| crystal | symmetry | theory | result |
|---|---|---|---|
| ZrTi6N7 | I4/mmm, tetragonal | DFT (PBEsol) | elastic constant C33 618.7 GPa; elastic constant C44 160.0 GPa; Poisson's ratio (Hill average) 0.226 |
| YCu4As2 | P4_2/mnm, tetragonal | DFT (PBEsol) | elastic constant C33 208.4 GPa; elastic constant C44 47.70 GPa; Poisson's ratio (Hill average) 0.326; longitudinal speed of sound in a polycrystal 4.892 km/s; transverse speed of sound in a polycrystal 2.487 km/s; elastic Debye temperature 336.5 K |
| Ir4CuAl5 | P4/mmm, tetragonal | DFT (PBEsol) | elastic constant C33 298.6 GPa; elastic constant C44 133.6 GPa; Poisson's ratio (Hill average) 0.281; longitudinal speed of sound in a polycrystal 5.507 km/s; transverse speed of sound in a polycrystal 3.038 km/s; elastic Debye temperature 425.9 K |
| Zr2Ti2VN5 | I4mm | DFT (PBEsol) | elastic constant C33 544.4 GPa; elastic constant C44 129.0 GPa; Poisson's ratio (Hill average) 0.250; longitudinal speed of sound in a polycrystal 8.823 km/s; transverse speed of sound in a polycrystal 5.093 km/s; elastic Debye temperature 773.8 K |